[DFT-PBE] Hg2SSe [R-3m]: C13 = 48.13 GPa, C33 = 88.15 GPa, C44 = 15.05 GPa, Hill-averaged Poisson ratio = 0.376, longitudinal sound velocity v_l (polycrystalline) = 3.012 km/s, polycrystalline shear wave velocity = 1.345 km/s